Simulation summary

According to RPBE//rev-vdW-DF2, Rh(Me-amd)(CO)2 adsorbed on Rh(111) precovered with 23.5 B per nm² (1.57 nm² cell, Me-amd: N,N'-dimethylacetamidinate) (remark: the same calculation in rev-vdW-DF2 missed its lab check on clean surfaces; the surface itself rearranges; an adsorbed state may be short-lived; the layer has a lower arrangement that the search missed; the search may have missed a lower arrangement of the layer; it binds differently on the clean surface) has a change in E_ads with respect to the pristine surface (positive = less strongly bound) of 0.73 eV.
At the r2SCAN+rVV10//rev-vdW-DF2 level, NH2 adsorbed on Ru(0001) precovered with 1.3 dmpd per nm² (1.59 nm² cell, dmpd: 2,4-dimethylpentadienyl) (remark: the same calculation in rev-vdW-DF2 missed its lab check on clean surfaces; the clean surface's cell may differ in width) shows a change in E_ads with respect to the pristine surface (positive = less strongly bound) of 0.12 eV.
At the r2SCAN+rVV10//rev-vdW-DF2 level, MoBr4 adsorbed on the Mo(110) surface precovered with 14.3 × 10^14 Zn atoms/cm² (A = 1.12 nm²) (remark: the same calculation in rev-vdW-DF2 missed its lab check on clean surfaces; an adsorbed state may be short-lived; it may split as it lands) shows a change in E_ads with respect to the pristine surface (positive = less strongly bound) of 3.48 eV.
At the RPBE//rev-vdW-DF2 level, IrH(PF3)4 adsorbed on the Ir(111) surface precovered with 5.0 × 10^14 O atoms/cm² (A = 1.61 nm²) (remark: the same calculation in rev-vdW-DF2 missed its lab check on clean surfaces; an adsorbed state may be short-lived) shows a change in E_ads with respect to the pristine surface (positive = less strongly bound) of 0.00 eV.